1. YSiS [P31m]: r2SCAN meta-GGA bulk modulus 78 GPa
2. K<sub>5</sub>MnZrNbO<sub>5</sub>F<sub>6</sub> [P-42<sub>1</sub>m]: r2SCAN+rVV10 bulk modulus 84 GPa